Calculated properties

zircon (ZrSiO₄), substitutional aluminum impurity at the silicon site paired with a hydrogen interstitial, charge -1, spin 1/2, about C1 symmetry, nucleus: Zr with 8 O at 2.17 to 2.34 Å and 1 H at 2.49 Å, with the most spin | r2SCAN on HSE06 geometries (remark: this charge is never the stable one) | net spin within the atom's Voronoi cell: 0.628 electrons